AlN(10-10), with one F on each top Al and one H on each top N, after adsorbing 6.5 HF per nm², cell area 0.93 nm² by r2SCAN+rVV10 (remark: a rebuilt layer, which a real surface needn't reach; from a provisional projection) -> mean ICOHP per H-N bond, added H with 1 N neighbors -9.18 eV, mean H-N bond order (ICOBI) for added H bonded to 1 N 0.83